First-principles data

- Ru(EtCp)2 adsorbed on bare α-Al2O3(0001), coverage 0.73 × 10¹⁴ cm⁻², molecular state: r2SCAN+rVV10 (remark: not checked against measurements) E_slab+ads − E_slab − E_ads,free -1.76 eV
- BuNH2 adsorbed on α-cristobalite SiO2(101) with 2.4 OSiMe3 and 2.4 OH per nm², coverage 0.61 per nm², intact: RPBE-D3//r2SCAN+rVV10 (remark: not checked against measurements; one of several forms of this termination) E_slab+ads − E_slab − E_ads,free -0.87 eV
- atomic N adsorbed on amorphous HfO2 with 6.7 OH per nm², coverage 0.84 per nm²: rev-vdW-DF2//r2SCAN+rVV10 (remark: not checked against measurements; one small patch, and a learned potential made the glass; a bond of the surface opens) E_slab+ads − E_slab − E_ads,free -1.94 eV, adsorption energy with respect to 1/2 N₂(g) 3.22 eV
- atomic Br adsorbed on H-covered Ru(0001) (1 ML H in fcc sites), areal density of adsorbates: 0.99 nm⁻²: rev-vdW-DF2 (remark: not checked against measurements; a bond of the surface opens) E_slab+ads − E_slab − E_ads,free -2.34 eV, adsorption energy with respect to 1/2 Br₂(g) -1.10 eV